Calculated properties

crystal & space group & case & theory & theoretical band gap [eV] \\
\hline
BaGa3Al(100) slab & I4mm, no. 107 & t_film = 13.6 Å & HSE & 0.00 \\
V4Rh & C2/m, no. 12 & - & HISS & 0.00 \\
Yb3Co & Pnma, no. 62 & - & HISS & 0.00 \\
YScPd2 & - & film, in (110) orientation,, roughly 7 Å in thickness, outermost Pd sites occupied by Pt & MS-B86bl & 0.00 \\
HfSn2S6 & P-31m, no. 162 & 2D sheet, N = 3 layers & HSE06+D3 & 1.92 \\
Ca3YZr2N6 & - & film, in (010) orientation,, approximately 10 Å in thickness, {11-20}-oriented with respect to the parent hexagonal axes & r²SCAN & 0.00 \\
AuAgSn2(001) slab & P2_1/m, no. 11 & t_film = 14.1 Å & HSE & 0.00 \\
La2Ru2Ga2C & - & (100) film, about 13 Å thick (on the ordered crystal's own axes) & HSE & 0.00 \\
Ca2BiF(001) slab & P2_1/c, no. 14 & t_film = 6.9 Å & r2SCAN+SOC & 1.05 \\
Mg2PbS3(11-20) slab & P-3m1, no. 164 & t_film = 5.7 Å & r2SCAN+D3(BJ) & 0.55 \\
ordered Al0.25In0.25Ga0.5P0.25Sb0.75 & Pm, no. 6 & - & r²SCAN & 0.00 \\
V5Co(010) slab & Cmmm, no. 65 & t_film = 6.1 Å & HSE & 0.00 \\
TiRhAs(110) slab & F-43m, no. 216 & t_film = 10.3 Å & N12-SX & 0.57 \\
BaScAu(100) slab & P4/nmm, no. 129 & t_film = 14.5 Å & HSE & 0.00 \\
In5GaP6(100) slab & C2, no. 5 & t_film = 12.3 Å & HISS & 2.22 \\
Sc5IrNi4 & P4/mmm & - & HSEsol+SOC & 0.00 \\